Computed values

The (110) surface of Pt2Au (I4/mmm) (9.9 Å film) was studied in r2SCAN, where its N(E) within ~0.2 eV of EF equals 1.227 states/eV per atom.
A neutral H interstitial (H_i) in beta-KSiH3 (Pnma, No. 62) (40-atom host supercell) was studied in r2SCAN+D4, where its total magnetic moment per cell equals 1 μ_B and its largest local spin magnetic moment μ_spin equals 0.103 μ_B.
Y2Mg6Ca (P6/mmm, No. 191) was studied in rVV10, where its N(E) within ~0.2 eV of EF equals 0.947 states/eV per atom.
A Sc-for-Ti substitution (Sc_Ti) in L12 Pd3Ti (25% Sc substitution) was studied in r2SCAN (remark: doubtful: the average over energy may be far from the value at the Fermi level itself, and can even change the other way), where its N(E) within ~0.4 eV of EF equals 0.235 states/eV per atom.
A neutral Ta antisite on the W site (Ta_W) (site 1 of 2) in W2Ta2S5Se3 (P3m1, No. 156) (36-atom host supercell) was studied in rev-vdW-DF2, where its N(E) within ~0.4 eV of EF equals 0.453 states/eV per atom.
Within HSE06, a (100) slab of Ni4Pd4Rh (~8 Å thick, indexed on the ordered crystal's axes) is found to have a computed Eg of 0.00 eV.
La4SbSe3 (Pmmm) was studied in PBEsol, where its N(E) within ~0.4 eV of EF equals 0.575 states/eV per atom.
A (001) slab of VSiO3 (thickness ≈ 10 Å, indices referred to the ordered cell, S substituted for the outermost O) was studied in r2SCAN, where its magnetic moment per atom equals 0.60 μB/atom.
Within PBEsol, the neutral H interstitial (H_i) in Bi2AgPtO6 (R3, No. 146) (30-atom host supercell) is found to have a max. displacement of host atoms of 0.482 Å.
A neutral S vacancy (site 6 of 6) in WMo3S6Te2 (Pm) (24-atom cell) was studied in vdW-DF3-opt2, where its computed gap between the highest occupied and lowest unoccupied levels equals 0.068 eV.
A (010) slab of Mo2WNb3 (~8 Å thick ({100} of the parent tetragonal lattice), outermost Mo replaced by Re) was studied in PBEsol, where its computed Eg equals 0.00 eV.
Within HSE06, LaLuO3 (C2/m) is found to have an average nearest-neighbor distance around Lu (CN = 7) of 2.409 Å and an average nearest-neighbor distance around La (CN = 7) of 2.477 Å.
Within r2SCAN, Ni2Pt7Ir (Cm, No. 8) is found to have a N(E) within ~0.4 eV of EF of 1.030 states/eV per atom, an electron spin polarization in an energy window around EF of -5.55 % and a largest local spin magnetic moment μ_spin of 1.072 μ_B.
A neutral Au vacancy in KAuSe2 (P4/mbm) (32-atom cell) was studied in TASK (remark: doubtful), where its total magnetic moment per cell equals 0.333 μ_B and its largest local spin magnetic moment μ_spin equals 0.032 μ_B.
A 2D form of ZnPbTe2 (P3m1, No. 156) (thickness 1 layer) was studied in evGW0@r2SCAN, where its computed min. direct gap equals 2.893 eV.
AlGaIn4Sb6 (C2, No. 5) was studied in PBEsol, where its E_f equals 0.02 eV per atom.
a (100)-oriented IrSbS surface (Pca21, No. 29) (6.0 Å thick layer) was studied in HISS, where its computed min. direct gap equals 1.385 eV.
A neutral As-on-Al antisite in In5AlAs6 (P-1) (48-atom cell, from the pure elements) was studied in LDA (remark: doubtful: it includes the strain energy of another functional's geometry), where its formation enthalpy equals 0.72 eV.
A (101) slab of Ru2BaAs2 (thickness ≈ 8 Å, indices referred to the ordered cell, Sb substituted for the outermost As) was studied in PBEsol, where its mean nearest-neighbor separation equals 2.610 Å, its thickness excluding van der Waals radii equals 7.216 Å and its distance from a substituent to the closest unsubstituted atom of the slab equals 2.541 Å.
a (001)-oriented clinopyroxene ZnCaGe2O6 surface (5.2 Å thick layer) was studied in r2SCAN, where its EA equals 3.78 eV.
Within r2SCAN, a (001)-oriented CuAg2Co2 surface (C2/m, No. 12) (16.6 Å thick layer) is found to have a surface energy per unit area of 1.35 J/m2.
Within optB88-vdW, a neutral Sc antisite on the Sb site (Sc_Sb) in ScSrSb (P4/nmm, No. 129) (24-atom supercell, referenced to the pure elements) (remark: doubtful: it includes the strain energy of another functional's geometry) is found to have a formation enthalpy of 3.93 eV.
Within mBEEF, Al4CoIr2 (R-3m, No. 166) is found to have a N(E) within ~0.4 eV of EF of 0.500 states/eV per atom.
a (101)-oriented Rb2PoCl6 surface (I4/m, No. 87) (6.0 Å thick layer) was studied in BEEF-vdW, where its EA equals 3.47 eV.
A neutral Ga antisite on the As site (Ga_As) (site 3 of 4) in AlGa6As7 (Imm2, No. 44) (28-atom supercell, referenced to the pure elements) was studied in HSE06 (remark: doubtful: it includes the strain energy of another functional's geometry), where its formation enthalpy equals 2.64 eV.
A Sc-for-Zr substitution (Sc_Zr) in AgZr2S4 (I41/amd, No. 141) (1-in-8 replacement) was studied in r2SCAN, where its lattice parameter along the a axis equals 7.581 Å, its cell length c equals 10.73 Å, its average of the 6 shortest interatomic distances from the doping site equals 2.592 Å and its relative change in volume per atom equals 0.108 %.
a (100)-oriented RbICl surface (P-1, No. 2) (9.1 Å thick layer) was studied in r2SCAN, where its mean nearest-neighbor separation equals 3.005 Å, its extent of the slab's atomic coordinates along the surface normal equals 6.984 Å and its smallest interatomic separation equals 2.802 Å.
Y5Ga3Ge (Cm) was studied in N12 (remark: doubtful: it includes the strain energy of another functional's geometry), where its mixing energy relative to Y5Ga4 and Y5Ge4 in the C2/m structure equals -8.726 meV atom⁻¹.
A Sc-for-Ti substitution (Sc_Ti) in TiW2HfSi4 (Pm, No. 6) (1-in-4 replacement) was studied in r2SCAN, where its lattice parameter along the a axis equals 4.893 Å, its cell length b equals 4.010 Å, its cell length c equals 6.182 Å, its average of the 7 shortest interatomic distances from the doping site equals 2.722 Å and its relative change in volume per atom equals 0.991 %.
Within HSE06, CoTeS (P3m1, No. 156) (remark: doubtful: it includes the strain energy of another functional's geometry) is found to have an E_f of -0.18 eV per atom.
Within HISS, a (11-20)-oriented ZnCo2Y surface (R3m, No. 160) (6.0 Å thick layer) is found to have a magnetic moment per atom of 0.83 μB/atom.
Within r2SCAN+rVV10, a neutral S interstitial in Ni6AgS8 (R-3) (30-atom cell) is found to have a N(E) within ~0.4 eV of EF of 0.518 states/eV per atom.